Q: What does r2SCAN+rVV10 give for NO adsorbed on hydroxylated monoclinic HfO2(-111), with 2.3 terminal OH, 2.3 bridging OH and 2.3 H2O per nm² (intact molecule, surface coverage 0.76 nm^-2)?
A: The Bader net charge on the adsorbed molecule or its fragments is -0.05 e, the VL shift upon adsorption is -0.09 eV and the unsigned net spin moment of the adsorbate by Hirshfeld population analysis is 0.92 μB.